Computed values

Task: estimate the r2SCAN+rVV10 with HSE06 band edges result for Rb₂Se(111) contacted by MnPt(001) (remark: this method failed a lab check: a barrier's change between two metals on one substrate).
Answer: Schottky barrier to the conduction band 0.201 eV and Schottky barrier to the valence band 2.43 eV

Task: estimate the r2SCAN+rVV10 with HSE06 band edges result for BaMg₂Bi₂(0001) contacted by Zr(0001) (remark: this method failed a lab check: a barrier's change between two metals on one substrate).
Answer: Schottky barrier to the conduction band 0.160 eV

Q: What does r2SCAN+rVV10 with HSE06 band edges give for P-3m1 PtSe2(0001) on Cmcm CaSO4(001) (remark: this method failed a lab check: a barrier's change between two metals on one substrate)?
A: The Schottky barrier to the conduction band is 4.52 eV and the Schottky barrier to the valence band is 3.70 eV.

Q: What does r2SCAN with HSE06 band edges give for the Ge(111)–TiSi interface?
A: The Schottky barrier to the conduction band is 0.397 eV and the Schottky barrier to the valence band is 0.256 eV.